RPBE at r2SCAN's lattice predicts that F substituting for C in 4H-SiC (4H polytype, charge state +1, point group Cs) has an average distance between the defect F atom and 2 neighboring Si atoms of 1.817 Å.